First-principles data

compound; space group; case; theory; remark; result
cubic Ba2YAuO6; Fm-3m; O-site N, 1 in 24; r2SCAN meta-GGA; -; "calculated maximum gap around the Fermi energy 0.932 eV; calculated occupied-unoccupied gap 0.000 eV"
trigonal MgZn2N2; P-3m1; (10-11) surface, 7.7 Å film; HSE06 hybrid DFT; -; valence band maximum below the vacuum level 4.4 eV
tetragonal Sc3AgIn2; P4/mmm; (110) surface, 9.5 Å film; r2SCAN+SOC; doubtful; mean density of states in a window of roughly ±0.2 eV centred on E_F 0.877 states/eV per atom
monoclinic YLuO3; Cm; Lu-site Ti (site 2 of 3), 1 in 6; HSE06 hybrid DFT; -; substitution energy E_sub 2.0 eV